DFT results

1. SrLaSn8 (Amm2, No. 38): DFT (LDA) (remark: doubtful: it includes the strain energy of another functional's geometry) ΔH_mix relative to SrSn4 (Cmcm) and LaSn4 (Cmcm) -0.010 meV atom⁻¹